First-principles data

[SCAN0] RbLiZrF6 (P312), on the lattice of CsLiZrF6: calculated E_g = 10.50 eV
[DFT-HSE06] HgZn₄SeTe₄ (Cm), -0.75% biaxial strain parallel to (001) (remark: without LO-TO splitting): highest optical phonon frequency at Γ = 206 cm^-1